r2SCAN meta-GGA run on GeNb3S6 (P6322) finished: minimum Nb–S interatomic distance = 2.48 angstrom, minimum Ge–S interatomic distance = 2.66 angstrom
r2SCAN meta-GGA run on Ga4Pt5Pd4 (I4/m) finished: V/N = 14.8 A^3/atom
r2SCAN meta-GGA run on K3Sb2(NO3)2F7 (C2/m) finished: hole eff. mass (b direction) = 11 mₑ, hole effective mass along [001] = 16 mₑ
r²SCAN+rVV10 run on K2LiNp2S6 (C2/m) finished: electron effective mass for density of states calculations = 5.7 mₑ, conduction-band effective DOS at room temperature = 3.4e+20 cm^-3, energy of the next same-spin conduction band above the lowest conduction band = 0.10 eV, valence-band hole effective mass = 3.3 mₑ, hole density-of-states effective mass = 4.7 mₑ, 300 K effective density of valence-band states NV = 2.6e+20 cm^-3
r2SCAN meta-GGA run on AuCa6N3Br2 (P-3m1) finished: Au 5d electron count per atom (filled states) = 9.9, normalized first moment of the occupied Au 5d projected density of states about the VBM = -3.22 eV, N 2p electron count per atom (filled states) = 4.9, normalized first moment of the occupied N 2p projected density of states about the VBM = -0.38 eV, Br 4p electron count per atom (filled states) = 5.7, normalized first moment of the occupied Br 4p projected density of states about the VBM = -3.90 eV
r²SCAN+rVV10 run on GeS2 (Ibam) finished: E_hull = 39 meV/atom, cohesive energy (E_coh) = 3.77 eV per atom, theoretical density = 2.94 g/cc; vs observed: GeS2 (orthorhombic, Fdd2): density = 2.94 g/cm³ (287 K); GeS2 (phase not stated): cohesive energy = 3.63 eV per atom (heats of formation)
r2SCAN meta-GGA run on ZnRhNb (P-62m) finished: free-carrier plasma frequency = 3.77 eV, Fermi velocity vF (rms) = 3.14 ×10⁵ m/s, resistivity–mean free path product (ρλ) = 11.9 ×10⁻¹⁶ Ω m², lowest free-carrier plasma energy = 3.09 eV, max. plasma freq. = 4.85 eV, figure of merit ρλ along the optimal transport axis = 7.30 ×10⁻¹⁶ Ω m²
r²SCAN+rVV10 run on Gd3CsCCl6 (C2/m) finished: C–C nearest-neighbor distance = 1.43 angstrom, minimum Gd–C interatomic distance = 2.21 angstrom, minimum Gd–Cl interatomic distance = 2.73 angstrom, minimum Cs–Cl interatomic distance = 3.46 angstrom
r2SCAN meta-GGA run on SnPt4Mg5 (P4/mmm) finished: real part of the relative permittivity at 633 nm = -18, absorptive part ε2 of the complex permittivity for 633 nm light = 19
r²SCAN+U run on Mg2CuO3 (Immm) finished: E_f = -2.24 eV per atom
r2SCAN meta-GGA run on AgIrHf4 (P4/mmm) (remark: metallic, and in good metals electrons carry most of the heat) finished: Pugh ratio (K/G) = 2.41, compressional wave velocity = 3.94 km/s, shear sound velocity = 2.03 km/s, average elastic wave velocity vm = 2.28 km/s, Debye temperature θD = 251 K, κ_min = 0.61 W/(m K)
r2SCAN meta-GGA run on Hf2ZrNi2 (P4/mbm) finished: R at λ = 450 nm = 50 %, R at λ = 550 nm = 60 %, R at λ = 633 nm = 61 %, R at λ = 650 nm = 61 %
r2SCAN meta-GGA run on NaBa3Nd3Si6O20 (Ama2) finished: energy separation ΔE to the next valence band = 0.00 eV
r2SCAN meta-GGA run on Ga2Ba3Si3 (Cmcm) finished: interband imaginary permittivity ε″ at 3 eV = 12, interband imaginary permittivity ε″ at 5 eV = 7.1
r2SCAN meta-GGA run on Fe2SrB6 (Immm) finished: Sr 4d PDOS at EF (states/eV/Sr atom) = 0.13, Fe 3d PDOS at EF (states/eV/Fe atom) = 0.54, B 2p PDOS at EF (states/eV/B atom) = 0.11
r²SCAN+U run on VMnO4 (C2/m) finished: hole eff. mass (b direction) = 3.0 mₑ, hole effective mass at 6° from [10−1] = 15 mₑ, effective hole mass along a direction tilted 20° from the normal to the a–b plane = 22 mₑ